Computed values

Crystal  Symmetry  System  Functional  Remark  Result
amorphous SiO2 surface at a coverage of 4.1 Si-CH3 groups per nm²  -  intact adsorbed CF3COOH, adsorbed at an areal density of 0.69/nm²  r²SCAN on r²SCAN+rVV10 geometries  one small patch, and a learned potential made the glass  change in vacuum level on adsorption (after minus before) 0.08 eV
In-Ga-Zn oxide (amorphous, 1:3:6 metal atomic ratio)  -  Zn atom (bonded to 4 O and 1 H; to 4 O without the defect; 1.92 Å from the defect) at interstitial H (charge -1; as H on metal; nearest metals Ga at 1.6 Å, Zn at 1.9 Å, Ga at 2.5 Å, Zn at 3.2 Å and Zn at 3.5 Å)  r2SCAN  such values missed their lab check; a learned potential made the glass; usually not the lowest form at this charge  ⁶⁷Zn quadrupole coupling constant (C_Q) -18.0 MHz; EFG asymmetry parameter η 0.57
TiO2/SnO2 superlattice (rutile phase, (100) stacking)  -  2 and 1 cation planes in turn, stress-free, space group Pnn2, the ideal rutile cell's axes, single domain at 0 K and fixed strain  LDA  the same calculation in r2SCAN+rVV10 missed its lab check; the rutile cell can't hold a distortion that may lower it; functionals disagree on how polar it is; the cell is polar, so this may be a frozen ferroelectric's response; undoped rutile TiO2 comes out much too soft  relative permittivity perpendicular to the layers, evaluated between ±1 MV/cm 31.3; dielectric polarisation induced along the layer normal by a 1 MV cm⁻¹ field 2.69 μC/cm²; W_st (1 MV/cm, E ⊥ layers) 1.34 J/cm³
monoclinic zirconium(IV) oxide  P2_1/c, monoclinic  Y_Zr–H_i pair, charge 0, C1 symmetry, local vibrational mode: the highest of 2, mainly a stretch of O-H  PBEsol at r²SCAN's lattice  -  harmonic frequency 3315 cm^-1
nickel monoaluminide (NiAl)  Pm-3m, cubic  [111] tensile test at a constant confining pressure of 8 GPa, other stresses relaxed, stress and strain measured from the hydrostatically compressed state  r2SCAN  -  strain enthalpy at 1% tensile strain 1.2 meV per atom; strain enthalpy at 2.5% tensile strain 7.4 meV per atom; strain enthalpy at 5% tensile strain 27.4 meV per atom; strain enthalpy at 7.5% tensile strain 57.3 meV per atom; strain enthalpy at 10% tensile strain 94.6 meV per atom; strain enthalpy at 12.5% tensile strain 137.0 meV per atom
germanium dangling bond with three silicon neighbors near the interface between SiO2 and relaxed Si0.75Ge0.25(001)  -  in the Si0.75Ge0.25, 0.6 Å away from interface 2  HSE06  one site in one model; this method missed its lab check  isotropic 73Ge hyperfine parameter at the most spin-polarized atom in charge state 0 -168.8 MHz
gaseous Re(NMe2)⁻  -  sextet, anion of: (dimethylamido)rhenium  ωB97M-V//ωB97X-D3(BJ)  -  quartet-state electronic energy with respect to the sextet state 0.53 eV
the reaction CH3CH* → CH3* + CH* on Si-terminated tetragonal MoSi2(112)  -  -  RPBE//rev-vdW-DF2  -  intrinsic activation energy of the surface step, from the adsorbed reactant 1.83 eV
bcc Mo(110)/bcc Mo(110) contact with an hcp Re(0001) interlayer (4 atomic planes)  -  bottom-up layer order, 14:15:14 surface meshes in the common cell, largest strain 0.9%, in-plane misorientation of close-packed rows 11° between layers 1 and 2 and 11° between layers 2 and 3  RPBE  the same calculation in r2SCAN missed its lab check; an idealized interface  W_ad of the Re/upper Mo interface 4.13 J m-2
CHOH* → COH* + H* on the Si-terminated NbSi2(10-12) surface  -  -  harmonic transition-state theory on r²SCAN+rVV10//rev-vdW-DF2  the same calculation in rev-vdW-DF2 missed its lab check on barriers; the surface itself rearranges  log10 of the rate constant of the forward reaction in s⁻¹ at 200 °C 6.8; log10 of the rate constant of the forward reaction in s⁻¹ at 300 °C 8.0; log10 of the rate constant of the forward reaction in s⁻¹ at 400 °C 8.9
gas-phase ligand exchange Cu(iPr-amd) + AlH3 → CuH + AlH2(iPr-amd)  -  iPr-amd: N,N'-diisopropylacetamidinate  ωB97X-D3(BJ)  -  internuclear separation of the reacting Cu–N bond in the first reactant 2.02 Å; Cu–N Mayer bond order in the first reactant (reacting bond) 0.97; Hirshfeld charge of Cu in the first reactant 0.36 e; separation between the Al and H atoms of the second reactant's reacting bond 1.59 Å; Mayer's bond order for the reacting aluminum-hydrogen bond in the second-listed reactant 0.95; q_Hirshfeld(Al) in reactant 2 0.49 e
gas-phase dissociative ionization e⁻ + Ru(acac)(CO)2 → Ru(CO)2 + acac⁺ (rearranged) + 2 e⁻  -  acac: acetylacetonato  ωB97M-V//ωB97X-D3(BJ)  not checked against measurements  reaction threshold energy from thermochemistry at 0 K 12.68 eV